Calculated properties

PBEsol on HSE06 geometries gives a Rh-for-Ga substitution (RhGa) in β-Ga2O3 (space group C2/m, #12) (charge +1, spin 1/2, on the Ga site with 6 O at a mean 2.00 Å, about Cs symmetry, nucleus: Ga with 4 O at 1.82 to 1.88 Å, 3.36 Å from the atom with the most spin, mean of 2 alike) (remark: the isotropic part lacks core polarization) an isotropic ⁶⁹Ga hyperfine coupling a of -19.2 MHz and an axial ⁶⁹Ga hyperfine coupling b (A∥ = a + 2b) of -0.62 MHz.

HSE06 ΔSCF on r²SCAN+rVV10 geometries predicts that an Al atom (bonded to 3 I, and to O of the surface) of intact adsorbed AlI3 on α-cristobalite SiO2(101) surface with 4.9 single silanol groups per nm² (adsorption density 0.61 nm⁻²) (remark: its lab check passed, but had no case like this; its calibration, in a metal, may not carry over) has a core-level Al 2p3/2 binding energy (from the vacuum level of the adsorbate-free surface, calibrated to one measured line) of 80.87 eV.

RPBE gives S diffusion along the (11-24)[1-100] symmetric tilt grain boundary in hcp Ru (remark: the same calculation in r2SCAN missed its lab check) a migration barrier of the pair of substitutional S and a vacancy on Ru sites (along [1-100]) of 2.07 eV, a migration barrier of the S interstitial or interstitialcy (along [1-100]) of 1.89 eV and a migration barrier of the S interstitial or interstitialcy (along [22-4-3]) of 1.83 eV.

r2SCAN meta-GGA gives Ge_Ti substitutional defect in amorphous TiSi (mean of the per-site values) (remark: a learned potential made the glass) a Bader charge of Ge of -0.52 e, a Bader volume of Ge of 18.7 Å³, a magnetic moment of Ge of 0 μB and a distance from Ge to its nearest atom of 2.54 Å.

HSE06 ΔSCF on r²SCAN+rVV10 geometries predicts that an N atom (in C16H41HfN4; bonded to 2 C and Hf; one of 3 alike) of reacted Hf(NEt2)4 (turned into C16H41HfN4 (with H from the slab, on O)) on hydroxylated monoclinic HfO2(-111), with 2.3 terminal OH and 2.3 bridging OH per nm² (coverage 0.57 per nm²) (remark: its lab check passed, but had no case like this; other products may be lower) has a core-level N 1s binding energy (from the vacuum level of the adsorbate-free surface, calibrated to one measured line) of 402.01 eV.

RPBE predicts that substitutional Mg (MgFe) in alpha-Fe (remark: this method missed its lab check) has a relaxation volume of 6.9 Å³, a slope of the formation energy with tensile biaxial strain in the (110) plane of -85 meV/% and a slope of the formation energy with tensile strain under uniaxial stress along [100] of -23 meV/%.

PBE0-D3(BJ)/SMD//B3LYP-D4 predicts that the aqueous-phase reaction between SiF2(NHSiH3)2 and H2O2 forming SiH3(NH2) and SiF2(OOH)(NHSiH3) (in pure water, 1 M undissociated molecules, continuum solvation only) (remark: checked against only a few measurements) has a Gibbs energy of reaction at 25 °C of 3.6 kJ/mol.

r²SCAN+rVV10//rev-vdW-DF2 gives c-[C(CH2CH)CHCHCHCH]* + O* → c-[C(CH2C)CHCHCHCH]* + OH* on Ir(100) (remark: the same calculation in rev-vdW-DF2 missed its lab check; a lower minimum lies just before the saddle) an activation barrier from the separately adsorbed reactants of 0.49 eV.

rev-vdW-DF2 on r²SCAN+rVV10 geometries predicts that the reaction Ge-S + H2 → Ge-H + H-S of one molecule with one Ge-S bond in GeS2 in non-crystalline form (local geometry of one site selected for a low transition state: Ge–S 2.25 Å, Ge–S–Ge 104°, 4 S nearest neighbours at the attacked Ge, 2 Ge at the leaving S) (remark: not checked against measurements; a learned potential made the glass; other bonds change too; the molecule is no longer intact at the start; includes a lasting rearrangement of the glass) has an energy of the molecule beside the bond before it reacts (relative to the free gas and the empty glass) of -0.21 eV.

HSE06 hybrid DFT gives an Al atom (bonded to 4 N at 1.80 to 2.00 Å; 1.8 Å from the defect's centre; 1.3 Å into the Al0.25Ga0.75N from the interface at the N face (000-1) of Al0.25Ga0.75N) at an N dangling bond (backed by two Al and one Ga) (charge -1; 0.9 Å into the Al0.25Ga0.75N from the interface at the N face (000-1) of Al0.25Ga0.75N) in a stack of Si3N4 on polar Al0.25Ga0.75N surfaces (remark: one small model of the interface) an intrinsic-atomic-orbital (IAO) charge of Al (ground state) of 1.09 e.

HSE06 hybrid DFT gives an As self-interstitial (As_i) in ZB GaAs (M_tot = 0 μ_B at q = +1, M_tot = 1 μ_B at q = 0, metastable state at q = 0) (remark: such values missed their lab check) a relaxation energy (charge +1, from the geometry of charge 0) of 0.75 eV.

r²SCAN+rVV10 gives the band of the antisymmetric Hf-N stretch of NH2 bonded to Hf (2 modes per cell) at the reacting site before the step N-H* + N-Hf(NH2)3* → (N)2Hf(NH2)2* + NH3 (earlier: HfCl4 binds at N-H and loses Cl as HCl, then NH3 replaces the grafted group's Cl with NH2, releasing HCl (three times)) on β-Si3N4(0001) with 6.0 NH2 and 6.0 NH per nm² (1.5 nm² cell) (remark: less sure, as it couples to atoms that were held) a share of the named motion in the band of 64 %.

r2SCAN meta-GGA gives K migration by the interstitial mechanism in anatase TiO2 (space group I41/amd) (path: the lowest for long-range travel, charge +1) (remark: not checked against measurements) a migration barrier at a hydrostatic volume change of -1.5% of 0.857 eV, a migration barrier at a hydrostatic volume change of +1.5% of 0.763 eV, a migration barrier at -1% strain under uniaxial stress along [100] in the most favourable orientation of 0.835 eV and a migration barrier at +1% strain under uniaxial stress along [100] in the most favourable orientation of 0.755 eV.

r²SCAN+rVV10//rev-vdW-DF2 gives CH3CCH3_ads → CH3CCH2_ads + H_ads on aluminum-terminated NiAl(100) (remark: the same calculation in rev-vdW-DF2 missed its lab check) an activation barrier from the adsorbed reactant of 0.97 eV.

harmonic transition-state theory on optB88-vdW//rev-vdW-DF2 predicts that Al(N(CH3)2)3 + RuCl2(CO)3 → Al(N(CH3)2)3Cl + RuCl(CO)3 (all species adsorbed, RuAl(110), Al/Ru termination) (remark: the same calculation in rev-vdW-DF2 missed its lab check on barriers; the saddle is only one stage's, and another may be higher; a much lower path may exist; DFT didn't follow the whole path) has a log10 of the forward rate constant in s⁻¹ (200 °C, per site at unit coverages) of -17.4, a log10 of the forward rate constant in s⁻¹ (300 °C, per site at unit coverages) of -12.1, a log10 of the forward rate constant in s⁻¹ (400 °C, per site at unit coverages) of -8.3 and a log10 of the backward rate constant in s⁻¹ (300 °C, per site at unit coverages) of -14.8.

TASK predicts that V_O–Se complex near the a-Al2O3/a-InGaZnO4 interface (at a depth of 0.2 Å in amorphous InGaZnO4 from interface 1) (remark: one site in one model; the glass itself may hold the carrier; its depth differs with its charge; the same calculation in HSE06 missed its lab check) has a transition level above valence band of amorphous InGaZnO4 (+2/0) of 1.54 eV.

HSE06 + a hydrogenic model with r²SCAN's band mass predicts that a Mg-for-Ga substitution (MgGa) in cubic ordered Ga0.875Al0.125As (space group F-43m, #216) (ordered alloy, 24g Wyckoff site, 4-fold As coordination, average bond length 2.46 Å) (remark: spin-orbit coupling matters here, and is left out; not checked against measurements) has a transition level above valence band (0/-1) of 0.04 eV and a transition level below conduction band (0/-1) of 1.45 eV.

harmonic transition-state theory on RPBE//rev-vdW-DF2 predicts that the reaction Co(iPr-dad)2* → Co(CH3CH(CH3)NCHCNCH(CH3)CH3)(iPr-dad)* + H* on Co/Si-terminated CoSi2(110) (iPr-dad: 1,4-diisopropyl-1,4-diazabutadiene) has a log10 of the backward rate constant in s⁻¹ (300 °C, per site at unit coverages) of -1.9 and a log10 of the reaction probability per collision from the gas (300 °C) of -22.0.

r²SCAN + harmonic transition-state theory predicts that Si dangling bond with mixed Ge/O/Si backbonding near the interface of a HfO2/SiO2 stack on Si0.5Ge0.5(001) pseudomorphic to Si (0.4 Å into the Si0.5Ge0.5 from interface 4, the lower (001) face of Si0.5Ge0.5 against SiO2, total charge 0, reaction: Si-H + H′2 → Si-H′ + HH′) (remark: one path at one site in one model; the products have a lower arrangement; only H's modes are counted; no tunnelling; the same calculation in HSE06 missed its lab check) has a kinetic isotope effect on the reverse rate, hydrogen over deuterium (at 125 °C) of 2.5 and a kinetic isotope effect on the reverse rate, hydrogen over deuterium (at 400 °C) of 2.2.

HSE06 hybrid DFT gives Ca on Ga's site next to interstitial F in wurtzite GaN (space group P63mc) (charge -1, spin 1/2, about C1 symmetry) a net spin on all the Ca atoms of 0.03 electrons, a net spin on all the F atoms of 0.04 electrons, a net spin on all the Ga atoms of -0.01 electrons and a net spin on all the N atoms of 0.94 electrons.

harmonic transition-state theory on rev-vdW-DF2 gives HCHO* → CH2* + O* on Rh(111) precovered with 3.0 PF3/nm² (surface cell area 1.01 nm²) (remark: this method missed its lab check on clean surfaces' barriers) a log10 of the forward rate constant in s⁻¹ (200 °C) of 2.3, a log10 of the forward rate constant in s⁻¹ (300 °C) of 4.2, a log10 of the forward rate constant in s⁻¹ (400 °C) of 5.6 and a log10 of the backward rate constant in s⁻¹ (300 °C, per site at unit coverages) of 1.1.

PBEsol ΔSCF on r²SCAN+rVV10 geometries gives a surface In atom (bonded to 5 O, and to O of the adsorbate; 1.7 Å below the adsorbate-free surface's top heavy atom; one of 2 alike) beside reacted acetic acid (split into C2H3O2 (on In) and H (on O)) on (111) facet of In2O3 in the bixbyite structure, hydroxylated to 3.4 bridging OH per nm² (adsorption density 0.56 nm⁻²) (remark: its calibration, in a metal, may not carry over; other products may be lower) a core-level In 3d5/2 binding energy (from the vacuum level of the adsorbate-free surface, calibrated to one measured line) of 448.51 eV.

RPBE//r²SCAN+rVV10 gives the etch reaction 1/2 Al2O3(s) + 3 HCl(g) + 2 N2H4(g) → AlCl3(N2H4)2(g) + 1.5 H2O(g) of Al2O3 (bulk) (space group R-3c) (remark: only r2SCAN+rVV10 has a lab check's verdict) an overall reaction energy per atom removed of -1.54 eV.

HSE06-D3(BJ) on r²SCAN+rVV10 geometries gives one Se atom on free-standing 1H-MoS2 monolayer containing one O_S substitution in the upper S sublayer (arriving from the lower side, at its landing site) a theoretical gap between the filled and empty levels at Γ (in a periodic sheet of 81 atoms) of 2.06 eV.

HSE06 on r²SCAN geometries predicts that an O atom (bonded to 2 In and 1 Zn; 3.37 Å from the defect) at an O vacancy holding one H (charge +1; as H on metal; the missing O was bonded to 2 In and 2 Zn; nearest metals Zn at 1.7 Å, In at 2.2 Å, In at 2.5 Å, Zn at 2.7 Å and Ga at 3.2 Å) in In-Ga-Zn oxide (amorphous, 1:1:2 metal atomic ratio) (remark: such values missed their lab check; a learned potential made the glass) has a quadrupole coupling C_Q of ¹⁷O of 4.64 MHz.

HISS gives a C adatom dangling bond above a second-layer C, backed by three Si, near the nitrided SiO2/4H-SiC interface on the polar faces (0.5 Å into the amorphous SiO2 from interface 1, the Si face, (0001), of 4H-SiC against nitrided SiO2, total charge +1, reaction: C-H → bare C + H in a nearby bond) (remark: one path at one site in one model; the bonds that change differ from those named; an end point may not be fully relaxed; the path dips below its end; the same calculation in HSE06 missed its lab check) an energy of the final state relative to the neutral passivated site alone and a hole at the valence edge of 4H-SiC of 1.99 eV.

r2SCAN meta-GGA predicts that an O atom (bonded to 2 Ga and 1 Zn; 3.87 Å from the defect) at an O vacancy holding two H (charge +2; as one H on metal and a hydroxyl; the missing O was bonded to 1 In, 1 Ga and 1 Zn; nearest metals Ga at 2.1 Å, Zn at 2.2 Å, In at 2.7 Å, Ga at 2.8 Å and Zn at 3.1 Å) in In-Ga-Zn oxide (amorphous, 1:4:1 metal atomic ratio) (remark: not checked against measurements; a learned potential made the glass; without the cell's charged background, about 0.2 eV higher per unit of positive charge; with the core hole its sign may differ) has an initial-state O 1s binding-energy shift (relative to its element's mean in the defect-free film) of 0.53 eV and an initial-state O 1s binding-energy shift (relative to the same atom without the defect) of 0.11 eV.

r²SCAN with HSE06 band edges predicts that Pt on Ga's site in zinc-blende GaP (space group F-43m) has a highest stable charge of 1 e.

LAK on r²SCAN geometries gives a Zn atom (bonded to 4 O at 1.89 to 2.08 Å) (the higher in coupling of 2 such) in amorphous In-Zn oxide (In:Zn = 1:3) (defect-free, quenched sample 6) (remark: such values missed their lab check; a learned potential made the glass; the sign means little, as η is near 1) a quadrupole coupling C_Q of ⁶⁷Zn of -18.4 MHz.

G0W0@ωB97X-D3(BJ)//ωB97X-D3(BJ) gives gaseous IrO2Br2 (name: dibromodioxoiridium) (remark: not checked against measurements) a binding energy of occupied level 7 (counted from the highest, with levels of like energy grouped) of 11.7 eV, a binding energy of occupied level 8 (counted from the highest, with levels of like energy grouped) of 11.8 eV, a binding energy of occupied level 9 (counted from the highest, with levels of like energy grouped) of 12.3 eV, a binding energy of occupied level 10 (counted from the highest, with levels of like energy grouped) of 12.7 eV, a binding energy of occupied level 11 (counted from the highest, with levels of like energy grouped) of 12.8 eV and a binding energy of occupied level 12 (counted from the highest, with levels of like energy grouped) of 13.0 eV.

RPBE on r²SCAN geometries predicts that Nb diffusion via vacancies in cubic ZrC (space group Fm-3m, #225) (replacing zirconium, with a zirconium-site vacancy as its partner) (remark: the same calculation in r2SCAN missed its lab check; a lower path may be missing; may be too low, as another hop didn't converge) has an activation energy of diffusion at a fixed vacancy concentration of 4.70 eV.

DFT (PBEsol) predicts that the band of the wag of CH2 bonded to two Mo and O (one mode per cell) at the reacting site after the step OMe* → H2C=O* + H* (earlier: OMe is adsorbed alone) on clean (110) surface of molybdenum (cell area 1.1 nm²) (remark: not checked against measurements; the product may have lower forms) has an infrared intensity (per cell, field normal to the surface) of 0.2 km/mol.